Simulation summary

According to HSE, Li2GeSSe2 in Imm2, #44 has a computed minimum direct band gap of 1.267 eV and a mh* (harmonic average over directions) of 0.752 m_e. At the PBEsol+DMFT level, γ-iron disilicide shows a computed bandgap of 0.00 eV. Measurements on FeSi2 (orthorhombic β, Cmce) find a band gap of 0.85 eV (298 K, direct). At the DFT-LDA level, MgZr2Sn in P4/mmm shows a density of electronic states g(E) within roughly 0.2 eV on either side of the Fermi level of 0.761 states/eV per atom and an average vF of 4.256 10⁵ m/s. According to HSE, W2CoCu in Pmm2, #25 has an enthalpy of formation of 0.52 eV atom⁻¹. At the vdW-DF2 level, BaSr2La3N3O3 in Cm, #8 shows a mixing energy relative to BaLaNO and SrLaNO in the R3m structure of 6.052 meV atom⁻¹. At the GGA-PBEsol level, La2SeSHF in P-6m2, #187 (2:2 superlattice) shows a mean clamped-ion dielectric constant of 7.106, a long-wavelength index of refraction (isotropic average) of 2.666 and a refractive index difference ne − no of -0.003. According to QSGW, SrPbAlTaO6 in F-43m, #216 has a computed bandgap of 5.61 eV. At the GGA-PBEsol level, TaZrVN3 in P3, #143 (remark: without LO-TO splitting) shows a highest Γ-point phonon frequency of 706 cm⁻¹. At the PBE0-1/3 level, BiSbTe3 in P21/m, #11 (remark: doubtful: the k-mesh, or the interpolation on it, may be too coarse) shows a computed minimum direct band gap of 1.740 eV. According to N12-SX, PtZnC4N4 in P42/mcm has a computed bandgap of 5.34 eV. According to MACE-MPA-0+D3(BJ) (machine-learned potential), Ca2Al2Se5 in P-3m1, #164 (biaxial ε∥ = +0.5%, (0001) plane) (remark: without LO-TO splitting) has a highest Γ-point phonon frequency of 444 cm⁻¹. According to r²SCAN, Ca2VO3 in Immm (-1.6% uniaxial strain along [010]) has a maximum phonon frequency at Γ (simulation cell) of 520.3 cm⁻¹, a maximum local spin moment of 2.332 Bohr magnetons, a strain-induced change in total energy of 2.812 meV atom⁻¹ and a σ (uniaxial, tension positive) of -4.732 GPa. At the HSE level, LaZrCo2 in P4/mmm shows an enthalpy of formation of 0.20 eV atom⁻¹. At the r²SCAN level, hcp lithium shows a density of electronic states g(E) within roughly 0.2 eV on either side of the Fermi level of 0.456 states/eV per atom and an average vF of 8.251 10⁵ m/s. According to WC, Hf2Bi in I4/mmm, #139 (remark: doubtful: it includes the strain energy of another functional's geometry) has an enthalpy of formation of -0.15 eV atom⁻¹. At the MACE-MPA-0 (machine-learned potential) level, Cs2KZrOH5 in I4mm (+1% uniaxial strain along [100]) shows a cell volume per atom of 21.3 Å3/atom.